First-principles data

When oxygen-site chlorine in ilmenite-type lithium metaarsenate [R-3] (on 1 of 24 sublattice sites) is calculated with HSE06@PBE, the total spin moment per cell is 1 μB and the maximum spin magnetic moment on a single atom is 0.240 μB.
When a neutral Sb interstitial in Na3Sb [Cmcm] (under -1.2% of biaxial strain in the (11-20) plane, 32-atom cell) is calculated with GGA-PBEsol (remark: doubtful), the total spin moment per cell is 0.249 μB and the maximum spin magnetic moment on a single atom is 0.047 μB.